DFT results

When TaFeSi [Pnma] is calculated with DFT-r2SCAN, the formation enthalpy is -0.53 eV per atom.